Computed values

Compound	Space group	System	Functional	Remark	Result
Fe1 N1 Zr3	Cmcm	-	DFT-PBEsol	-	ΔH$_f$ -0.92 eV atom⁻¹
Cl5 Cs2 Tl1	I4mm	(100) surface, 19.3 Å film	DFT-PBEsol	-	theoretical bandgap energy 2.29 eV
Au1 Pt2 Sn6	P$\bar{3}$1m	-	DFT-PBEsol	-	electronic density of states near the Fermi level (within about 0.2 eV) 0.396 states/eV per atom
Pt2Si	I4/mmm	-	DFT-r2SCAN	-	incompressibility 228 GPa
Ba3 Fe2 O5 Te1	P4/mmm	neutral oxygen vacancy (site 1 of 2), 33-atom cell	DFT-PBEsol	not the ground state	electronic density of states near the Fermi level (within about 0.4 eV) 0.432 states/eV per atom; spin polarization around the Fermi energy -48.39 %; total magnetic moment per cell 22.95 Bohr magnetons; largest local spin magnetic moment μ$_{spin}$ 3.307 Bohr magnetons
Ag4 Al1 La5	P4/mmm	silicon incorporated on the aluminum sublattice, 1 in 4	DFT-HSE06	-	ΔE$_{sub}$ -0.28 eV
Ge1 O8 Si2 Sn1	P2	neutral silicon vacancy (site 1 of 2), 24-atom cell	DFT-HSE06	-	theoretical largest gap near E$_F$ 2.437 eV; theoretical electronic gap between occupied and empty levels 1.692 eV; total magnetic moment per cell 4 Bohr magnetons; largest local spin magnetic moment μ$_{spin}$ 0.762 Bohr magnetons
Al3 Au2 Hf2 Ir1 Zr1	Amm2	niobium incorporated on the zirconium sublattice, 1 in 4	MS1	doubtful: it includes the strain energy of another functional's geometry	ΔE$_{sub}$ 1.19 eV